With TASK on r2SCAN+rVV10 geometries, we obtain for an IrAl(110)/Pca2_1-HfO2(001)/IrAl(110) heterostructure under short-circuit boundary conditions (thickness 8 cation planes, CsCl-structured IrAl strained in plane to the ferroelectric, atomically sharp interfaces, monodomain, polarization with respect to the cubic fluorite phase) (remark: not checked against measurements; sensitive to the k-mesh) an internal electric field along the film normal (positive along the polarization) of 0.0 MV/cm.
With PBEsol + Boltzmann transport with a constant relaxation time, we obtain for WC-type zirconium monotelluride (at the r2SCAN equilibrium geometry) (remark: the same calculation in r2SCAN missed its lab check on Hall coefficients for a constant mean free path; its Fermi surface is small, so slight doping could change this greatly; a component's sign depends on the scattering that is assumed) an initial slope dρ_H/dB of the ordinary Hall resistivity for B ∥ a at 295 K (negative if electron-like) of 560 ×10⁻¹⁰ m³/C, an initial slope dρ_H/dB of the ordinary Hall resistivity at 295 K for B ∥ c (negative if electron-like) of 200 ×10⁻¹⁰ m³/C and a direction-averaged ordinary low-field Hall coefficient RH at 295 K (negative for electrons) of 440 ×10⁻¹⁰ m³/C.
With r2SCAN+rVV10 + harmonic transition-state theory, we obtain for an O vacancy near the interface of an amorphous HfO2 layer on a WS2 monolayer (3.2 Å into the amorphous HfO2 from interface 1, total charge +1, reaction: H in the O vacancy → the vacancy + H on a nearby anion) (remark: one path at one site in one model; the products have a lower arrangement; only H's modes are counted; no tunnelling; not checked against measurements) a reverse H/D kinetic isotope effect at 125 °C of 4.0 and a reverse H/D kinetic isotope effect at 400 °C of 2.4.
With HSE06 on r2SCAN geometries, we obtain for an O atom (bonded to 1 In, 1 Ga and 1 Zn; 2.66 Å from the defect) at interstitial H (charge -1; as a hydroxyl; nearest metals Zn at 2.4 Å, Ga at 2.9 Å, In at 2.9 Å, In at 2.9 Å and In at 3.0 Å) in amorphous multicomponent oxide with In, Ga and Zn cations in a mole ratio of 2:1:1 (remark: such values missed their lab check; a learned potential made the glass; it may ionize in a larger cell; metals trap two of the electrons, and in HSE06 such forms are almost never as stable as charge +1) a ¹⁷O quadrupole coupling C_Q (eQV_zz/h) of 5.82 MHz.
Calculations on a +2 charged peroxide defect (self-trapped holes) in amorphous Ga2O3 (sites at the valence band top, averaged) with HSE06 (relaxed in HSE06) (remark: a learned potential made the glass; not checked against measurements, and a related check on crystals missed) yield an effective U parameter (correlation energy) of -0.69 eV.
With PBE0-D3(BJ), we obtain for gaseous Ga(EtCp)3 a shortest Ga-C bond length (center to ligand) of 2.017 Å, a longest center-to-ligand Ga-C distance of 3.349 Å, an IAO atomic charge at the Ga center of 0.88 e and a net Bader charge on the Ga center of 1.30 e.
Calculations on gaseous Mg(vinyl)2 (name: divinylmagnesium) with ωB97M-V//ωB97X-D3(BJ) yield a cation energy change on optimisation from the neutral molecule's geometry of -0.45 eV.
With HSE06 on r2SCAN geometries, we obtain for a Ga atom (bonded to 4 O; 3.89 Å from the defect) at an O vacancy holding one H (charge -1; as H on metal; the missing O was bonded to 2 Ga and 1 Zn; nearest metals In at 2.0 Å, In at 2.1 Å, In at 2.4 Å, Ga at 2.8 Å and Ga at 3.5 Å) in InGaZnO4 (amorphous) (remark: such values missed their lab check; a learned potential made the glass; it may ionize in a larger cell; metals trap two of the electrons, and in HSE06 such forms are almost never as stable as charge +1) a ⁷¹Ga quadrupolar coupling constant C_Q of -27.0 MHz.